DFT results

Formula	System	Theory	Remark	C_Q (e²qQ/h) of ¹⁷O [MHz]
a-InGaZnO4 model prepared by cooling at 270 K/ps	O atom (bonded to 3 In and 1 Zn at 2.00 to 2.20 Å), defect-free, quenched sample 3	r2SCAN with semicore states	such values missed their lab check; a learned potential made the glass	3.32